Computed values

Calculations on PtAuSn8 (space group C2) with r2SCAN yield an a of 6.482 Å, a unit cell dimension b of 11.69 Å and a lattice parameter c of 6.533 Å.

With PBE, we obtain for CuPt-ordered In2PAs (remark: doubtful: it includes the strain energy of another functional's geometry) an E_f of -0.22 eV atom⁻¹.

Calculations on GaAl3N4(11-20) surface (space group P3m1) (d_slab = 6.3 Å) with PBE+D4 (remark: doubtful: it includes the strain energy of another functional's geometry) yield a surface energy σ of 2.54 J/m^2.

Calculations on Li substituting for Ni in Heusler Ni2MnSb (space group Fm-3m) (25% Li) with PBEsol yield a near-Fermi-level density of states (DOS, window half-width ≈ 0.4 eV) of 0.448 states/eV per atom, a spin polarisation of the electronic states near the Fermi level of -10.50 %, a net μ_spin per cell of 8.451 μ_B and a maximum site-projected spin moment of 3.658 μ_B.

Calculations on substitutional P on the C site in rock-salt ZrC (space group Fm-3m) (1 of 16 replaced) with rVV10 (remark: doubtful: it includes the strain energy of another functional's geometry) yield a substitution energy E_sub of 0.17 eV.

With rVV10, we obtain for an atomically thin sheet of BiSbSe2Te (space group R3m) (layer count 1) an IP of 5.82 eV.

With HSE06, we obtain for a thin film exposing the (110) face of Cs2PtBr6 (approx. thickness 8 Å, I instead of the outermost Br) a calculated energy band gap of 1.75 eV.

Calculations on a neutral missing O atom (site 3 of 4) in NbTi3O8 (space group P2/m) (supercell of 24 atoms) with PBEsol yield a mean radial displacement of the defect's first coordination shell (positive outward) of 0.267 Å and a largest displacement of a host atom of 0.440 Å.

Calculations on an atomically thin sheet of InAlS3 (space group Cm) (layer count 1) with r2SCAN+D3(BJ) (remark: doubtful) yield an electron affinity (EA) of 5.16 eV.

Calculations on the (100) surface of LiAgF2 (space group Pmn21) (9.4 Å film) with SCAN yield an IP of 6.24 eV.

Calculations on NbVW2S7Se (space group Pm) with optB88-vdW yield a Nb2W2S7Se–V2W2S7Se mixing energy (Pm endmembers as reference) of 9.195 meV atom⁻¹.

Calculations on LiMg2(10-10) surface (space group P-3m1) (d_slab = 5.5 Å) with PBEsol yield an average nearest-neighbor distance of 3.013 Å, a film thickness measured between the outermost atomic centers of 3.525 Å and a shortest nearest-neighbor distance of 2.930 Å.

With PBEsol, we obtain for a thin film exposing the (010) face of FeSb2 (approx. thickness 13 Å, P instead of the outermost Sb) an electron work function of 4.68 eV.

With HSE06@PBE, we obtain for GaNbO4(100) surface (space group I-4m2) (d_slab = 3.8 Å) an electron affinity (EA) of 3.46 eV.

Calculations on neutral In on the Ga site in In3GaSe4 (space group P3m1) (32-atom cell, chemical potentials of the pure elements) with PBE+D3(BJ) yield a formation energy of 0.02 eV.

With HSE06@PBE, we obtain for a sheet of Si2Ge2H a calculated lowest direct bandgap of 1.436 eV.

With PBE+D3(BJ), we obtain for 3R-TaS2 an E_f of -1.17 eV atom⁻¹. In experiments on TaS2 (phase not stated), the formation enthalpy is -84.6 kcal/mol (298 K).

With r2SCAN, we obtain for the neutral C self-interstitial in TiHfCN (space group R-3m) (32-atom cell, chemical potentials of the pure elements) (remark: doubtful: it includes the strain energy of another functional's geometry) a formation energy of 5.28 eV.

With r2SCAN, we obtain for Y2BiO2(101) surface (space group I4/mmm) (d_slab = 3.7 Å) a surface energy σ of 0.90 J/m^2.

Calculations on substitutional Hg on the Ga site in InGaZnO4 (space group R3m) (1 of 4 replaced) with PBEsol yield a substitution energy E_sub of 5.59 eV.

Calculations on the (100) surface of LaYV2O8 (space group I-4m2) (7.3 Å film) with PET-MAD-S 1.6 (machine-learned potential) yield a surface energy σ of 0.55 J/m^2.

Calculations on a (001) film of WGeSi (about 12 Å thick ({101} on the underlying tetragonal axes)) with PBE yield an electron work function of 4.67 eV.

Calculations on SiSn (space group R-3m) with revTPSS yield a calculated energy band gap of 0.43 eV.

Calculations on GaAlPSb(11-20) surface (space group R3m) (d_slab = 8.3 Å) with PBE yield an electron affinity (EA) of 4.05 eV.

Calculations on Na4AgCl5(100) surface (space group Immm) (d_slab = 6.0 Å) with PBE+D3(BJ) yield an electron affinity (EA) of 3.51 eV.

With HSE06, we obtain for substitutional F on the O site (2-fold site) in InVO3 (space group R32) (16.7% F doping) a net μ_spin per cell of 5 μ_B and a maximum site-projected spin moment of 1.857 μ_B.

Calculations on an atomically thin sheet of 1T-HfS2 (space group P-3m1) (2-layer stack) with PBE+D3(BJ) yield a cleavage energy E_cl of 0.41 J/m^2.

With PBE, we obtain for Au3In(100) surface (space group Pmmn) (d_slab = 4.7 Å) (remark: doubtful: it includes the strain energy of another functional's geometry) a surface energy σ of 0.69 J/m^2.

Calculations on Pb substituting for In in CaIn2 (space group Cmcm) (under +1% of biaxial strain in the (10-10) plane, 25% Pb) with LDA yield a near-Fermi-level density of states (DOS, window half-width ≈ 0.4 eV) of 0.410 states/eV per atom.

With r2SCAN, we obtain for LaTaO4(010) surface (space group C2/c) (d_slab = 17.1 Å) a surface energy σ of 1.16 J/m^2.

Calculations on CsRbNaScF6 (space group F-43m) with SevenNet-l3i5+D3(BJ) (machine-learned potential) yield an E_f of -3.43 eV atom⁻¹.

With PBEsol, we obtain for Ag2S(100) surface (space group Cmcm) (d_slab = 9.3 Å) an IP of 5.61 eV.